DFT results

HISS + one-dimensional multiphonon theory with HSE06 coupling gives antimony replacing lanthanum (SbLa) in hexagonal lanthanum(III) oxide (overall spin moment 1 μB when the defect charge is +1, 0 μB when it is 0) (remark: one charge is never the lowest (negative U); the host also self-traps holes; depends on where the coupling is taken; such values missed their lab check badly, and real capture can be far faster) a direct multiphonon capture cross-section at 300 K (hole capture at charge 0) of 1.2e-17 cm².
RPBE//rev-vdW-DF2 predicts that the reaction Al(CH3CH(CH2)CH3)(dmap)* → Al(CH3CH(CH2)CH3)* + dmap* on Al-terminated Ni2Al3(10-11) (dmap: 1-dimethylamino-2-propoxide) (remark: this method puts whole depositions too far uphill) has a reaction energy (each species adsorbed separately) of -0.27 eV.